First-principles data

At the rev-vdW-DF2 level, AlH(CH3)2* → AlH(CH3)* + CH3* on RuAl(100) with Al termination and a PF3 precoverage of 1.9 per nm² (A = 1.07 nm²) shows an aluminum-carbon distance in the activated complex (bond being broken) of 3.73 Å, a ν‡ (magnitude of the imaginary frequency, fixed slab) of 147 1/cm, a net Bader charge of the adsorbate at the transition state of -0.37 e and a ZPE correction to the forward barrier of -0.05 eV. According to rev-vdW-DF2, the surface reaction Al(CH3)3* → Al(CH3)2* + CH3* on the (111) facet of Rh precovered with 1.3 acac nm⁻² (1.57 nm² cell, acac: acetylacetonate) has an aluminum-carbon distance in the activated complex (bond being broken) of 2.54 Å, a ν‡ (magnitude of the imaginary frequency, fixed slab) of 47 1/cm, a net Bader charge of the adsorbate at the transition state of 0.81 e and a ZPE correction to the forward barrier of -0.02 eV. According to rev-vdW-DF2, the reaction Al(CH3)2Cl* → Al(CH3)Cl* + CH3* on Al-terminated γ-TiAl(110) precovered with 8.8 CH3 per nm² (A = 1.37 nm²) (remark: the layer has a lower arrangement that the search missed; the barrier may be too high, as the path starts above the reactants' lowest state; the saddle has no imaginary mode on a rigid slab; the surface itself rearranges; counts from the reactant's rearranged layer; the top may be too high, as its layer is in a higher form than the reactant's; the search may have missed a lower arrangement of the layer; may include a further rebuilding of the surface; the layer is metastable; DFT didn't follow the whole path) has an aluminum-carbon distance in the activated complex (bond being broken) of 2.61 Å, a net Bader charge of the adsorbate at the transition state of -1.25 e and a ZPE correction to the forward barrier of 0.00 eV.